Computed values

HISS run on Sn on Ga's site with added F near the interface of amorphous Al2O3 on amorphous InGaZnO4, 6.9 Å into the amorphous InGaZnO4 from interface 1 (remark: one site in one model; includes a wider rearrangement of the stack; not checked against measurements) finished: reaction energy for defect passivation using F2 molecules as source or sink of atoms, Fermi level at the middle of the amorphous InGaZnO4 band gap (exothermic negative) = -1.86 eV, reaction energy of passivation by HF with release of 1/2 H2, Fermi level at midgap of amorphous InGaZnO4 (negative = exothermic) = 1.18 eV
HSE06 run on an O vacancy with added F near the interface of amorphous Al2O3 on amorphous InGaZn4O7, 0.1 Å into the amorphous Al2O3 from interface 1 (remark: one site in one model; a nearby site is lower; a lower state of another sort isn't counted; a lower structure may be missing; not checked against measurements) finished: reaction energy for defect passivation using F2 molecules as source or sink of atoms, Fermi level at the middle of the amorphous InGaZn4O7 band gap (exothermic negative) = -3.70 eV, reaction energy of passivation by HF with release of 1/2 H2, Fermi level at midgap of amorphous InGaZn4O7 (negative = exothermic) = -0.80 eV